DFT results

r2SCAN+rVV10 gives cubic TaN(100), initially unterminated, after 5.2 N/nm² were exchanged for 3 F each (0.77 nm² surface cell) (remark: a rebuilt layer, which a real surface needn't reach; from a provisional projection; r2SCAN+rVV10's magnetism here may be an artefact; the slab may be too thin; the starting surface has a lower form) an average ICOHP between added F and its bonded Ta neighbors (2 in all, at least one more than 0.6 Å above it) of -3.86 eV and an avg. F-Ta ICOBI bond order (added F bonded to 2 Ta, ≥1 of them over 0.6 Å above it) of 0.36.